Ca₂Cu₄Zn₃Al in #115, neutral calcium monovacancy, 30-atom cell
functional: DFT (r2SCAN)
mean density of states in a window of roughly ±0.4 eV centred on EF: 0.414 states/eV per atom